* SnTaSi8C10 (space group Pm): rev-vdW-DF2 (remark: doubtful: it includes the strain energy of another functional's geometry) SnSi4C5–TaSi4C5 mixing energy (R3m endmembers as reference) 9.472 meV atom⁻¹